Ti3O (Cmcm, #63); HSE06; ΔHf -1.2 eV atom⁻¹
CuNiSn (P42/mmc, #131); r2SCAN; electronic DOS in a window of about ±0.2 eV centered on the Fermi energy 0.408 states/eV per atom